Computed values

Crystal  Symmetry  Case  Method  Remark  Result
zinc-blende Si$_{0.5}$Ge$_{0.5}$  #216  P-on-Si substitution neighboring F at an interstitial site ($\mathrm{P_{Si}}$–$\mathrm{F_{i}}$), an ordered alloy, charge 0, Cs symmetry, local vibrational mode: the highest of 7, mostly of atoms other than the defect's F and P  DFT-r2SCAN  -  kinetic energy fraction of the mode localized on a Si neighbor at 1.83 Å from the defect F 0.58; fractional contribution of a nearby germanium atom to the kinetic energy of the mode (greater of 2 such contributions) 0.06; modal KE fraction (nearby Ge, lower value of 2) 0.06
4H-silicon carbide  #186  C antisite on the Si site neighboring a N-on-C substitution ($\mathrm{C_{Si}}$–$\mathrm{N_{C}}$), 4H polytype, charge 0, Cs symmetry, local vibrational mode: the highest of 3, mostly of atoms other than the defect's C and N, in a phonon gap  DFT-r2SCAN  -  mode KE fraction on C at 1.57 Å from the defect C (maximum over 2 such atoms) 0.23; kinetic energy distribution (KED) fraction of the mode for C at 1.57 Å from the defect C (lower-share atom of 2) 0.17; squared amplitude of the mode's normalized mass-weighted eigenvector on one C atom 1.58 Å from the defect's C 0.09
orthorhombic hafnium oxide (HfO$_2$)  #29  Ti-on-Hf substitution neighboring H at an interstitial site ($\mathrm{Ti_{Hf}}$–$\mathrm{H_{i}}$), charge 0, C1 symmetry, local vibrational mode: the highest of 3, mainly a stretch of O-H  DFT-r2SCAN  -  kinetic energy distribution (KED) fraction for the H atom in the defect 0.94; modal KE fraction (O neighbour, 0.97 Å from defect H) 0.06
zircon-type hafnium silicate  -  Si antisite on the Hf site neighboring a Si antisite on the Hf site ($\mathrm{Si_{Hf}}$–$\mathrm{Si_{Hf}}$), charge +2, C1 symmetry, local vibrational mode: the 4th highest of 4 found about its light atoms, in a phonon gap  DFT-r2SCAN  further local modes may be missing; may lie within the host's longitudinal optical band  modal KE fraction (O neighbour, 1.68 Å from defect Si) 0.02; polar angle θ of the displacement relative to c (one Si of the two in the defect) 42 deg
Si2N2O  Cmc21  C on N's site next to N on O's site, charge +2, C1 symmetry, local vibrational mode: the 2nd highest of 2, mainly a stretch of Si-N, in a phonon gap  DFT-r2SCAN  may lie within the host's longitudinal optical band  kinetic energy distribution (KED) fraction for the N atom in the defect 0.46; kinetic energy fraction of the mode localized on a Si neighbor at 1.77 Å from the defect N 0.21; kinetic energy distribution (KED) fraction for the C atom in the defect 0.05; kinetic energy fraction of the mode localized on a Si neighbor at 1.86 Å from the defect N 0.03
zinc-blende InP  F-43m  O on P's site next to a vacancy of In, charge -2, C3v symmetry, local vibrational mode: the 2nd highest of 2, in a phonon gap  DFT-r2SCAN  the cell may be too small  kinetic energy distribution (KED) fraction for the O atom in the defect 0.82; fraction of the mode's kinetic energy on an In atom 2.19 Å from the defect's O (largest fraction among 3 such atoms) 0.04; mode kinetic energy fraction on In at 2.19 Å from the defect O atom (2nd highest value among 3 such neighbors) 0.04; mode kinetic energy fraction on In at 2.19 Å from the defect O atom (3rd highest value among 3 such neighbors) 0.04; angular deviation from ⟨111⟩ of the motion of the oxygen atom in the defect 0 deg
rutile tin dioxide  #136  F-on-O substitution neighboring a N-on-O substitution ($\mathrm{F_{O}}$–$\mathrm{N_{O}}$), charge 0, C2v symmetry, local vibrational mode: the highest of 3  DFT-r2SCAN  may lie within the host's longitudinal optical band  kinetic energy distribution (KED) fraction for the N atom in the defect 0.82; angle between the c axis and the displacement of the defect N atom 89 deg
bixbyite yttrium oxide  -  missing O atom neighboring H at an interstitial site ($\mathrm{V_{O}}$–$\mathrm{H_{i}}$), charge +1, C1 symmetry, local vibrational mode: the 3rd highest of 3  DFT-r2SCAN  the H fills the vacancy  kinetic energy distribution (KED) fraction for the H atom in the defect 0.95; angular deviation from ⟨110⟩ of the motion of the hydrogen atom in the defect 26 deg
magnesium oxide (MgO)  -  N-on-O substitution neighboring a Na-on-Mg substitution ($\mathrm{N_{O}}$–$\mathrm{Na_{Mg}}$), charge +4, Cs symmetry, local vibrational mode: the highest of 3  DFT-r2SCAN  -  kinetic energy distribution (KED) fraction for the N atom in the defect 0.69; KE(O)/KE(mode) for O at 1.43 Å from defect N (higher ratio of 2 such atoms) 0.11; fractional contribution to the mode's kinetic energy from the smaller contributor of 2 oxygen atoms 1.43 Å from the defect's nitrogen 0.11; modal KE fraction (O neighbour, 1.47 Å from defect N) 0.07; angular deviation from ⟨111⟩ of the motion of the nitrogen atom in the defect 5 deg
aluminum arsenide (AlAs)  -  O-on-As substitution neighboring a missing Al atom ($\mathrm{O_{As}}$–$\mathrm{V_{Al}}$), charge 0, C3v symmetry, local vibrational mode: the highest of 5, 2-fold degenerate  DFT-r2SCAN  the ground state's spin is unsure  kinetic energy distribution (KED) fraction for the O atom in the defect 0.75; fraction of the mode's kinetic energy on an Al atom 1.92 Å from the defect's O (largest fraction among 3 such atoms) 0.07; mode kinetic energy fraction on Al at 1.92 Å from the defect O atom (2nd highest value among 3 such neighbors) 0.07; mode kinetic energy fraction on Al at 1.92 Å from the defect O atom (3rd highest value among 3 such neighbors) 0.07
diamond (carbon)  -  substitutional Ge dopant neighboring H at an interstitial site ($\mathrm{Ge_{C}}$–$\mathrm{H_{i}}$), charge +1, C1 symmetry, local vibrational mode: the 2nd highest of 2  DFT-r2SCAN  -  kinetic energy distribution (KED) fraction for the H atom in the defect 0.59; kinetic energy fraction of the mode localized on a C neighbor at 1.12 Å from the defect H 0.18; kinetic energy fraction of the mode localized on a C neighbor at 1.15 Å from the defect H 0.18; angular deviation from ⟨111⟩ of the motion of the hydrogen atom in the defect 17 deg
monoclinic zirconia  -  C-on-O substitution neighboring a Ge-on-Zr substitution ($\mathrm{C_{O}}$–$\mathrm{Ge_{Zr}}$), charge +2, at a 3-fold site of O, C1 symmetry, local vibrational mode: the 2nd highest of 2  DFT-r2SCAN  -  kinetic energy distribution (KED) fraction for the C atom in the defect 0.63; modal KE fraction (O neighbour, 1.29 Å from defect C) 0.28; modal KE fraction (O neighbour, 1.27 Å from defect C) 0.09
2H-WS2  P63/mmc  N on S's site next to a vacancy of S, 2H polytype, at the measured lattice, charge -1, C1 symmetry, local vibrational mode: the 2nd highest of 4  DFT-r2SCAN  -  kinetic energy distribution (KED) fraction for the N atom in the defect 0.94; kinetic energy fraction of the mode localized on a W neighbor at 1.99 Å from the defect N 0.02; angle between the c axis and the displacement of the defect N atom 50 deg
gallium nitride (GaN)  -  Mg-on-Ga substitution neighboring a Si-on-Ga substitution ($\mathrm{Mg_{Ga}}$–$\mathrm{Si_{Ga}}$), charge 0, C1 symmetry, local vibrational mode: the 3rd highest of 9, mainly a stretch of N-Si  DFT-r2SCAN  may lie within the host's longitudinal optical band  KE(N)/KE(mode) for N at 1.79 Å from defect Si (higher ratio of 2 such atoms) 0.55; kinetic energy distribution (KED) fraction for the Si atom in the defect 0.17; fractional contribution to the mode's kinetic energy from the smaller contributor of 2 nitrogen atoms 1.79 Å from the defect's silicon 0.04
sapphire (alumina)  -  C-on-Al substitution neighboring a missing Al atom ($\mathrm{C_{Al}}$–$\mathrm{V_{Al}}$), charge +3, C3 symmetry, local vibrational mode: the highest of 2, 2-fold degenerate  DFT-r2SCAN  the ground state's spin is unsure  kinetic energy distribution (KED) fraction for the C atom in the defect 0.74; fraction of the mode's kinetic energy on an O atom 1.29 Å from the defect's C (largest fraction among 3 such atoms) 0.08; mode kinetic energy fraction on O at 1.29 Å from the defect C atom (2nd highest value among 3 such neighbors) 0.08; mode kinetic energy fraction on O at 1.29 Å from the defect C atom (3rd highest value among 3 such neighbors) 0.08
2H-tungsten diselenide  -  missing Se atom neighboring H at an interstitial site ($\mathrm{V_{Se}}$–$\mathrm{H_{i}}$), 2H polytype, at the measured lattice, charge 0, Cs symmetry, local vibrational mode: the highest of 3  DFT-r2SCAN  -  kinetic energy distribution (KED) fraction for the H atom in the defect 1; angle between the c axis and the displacement of the defect H atom 17 deg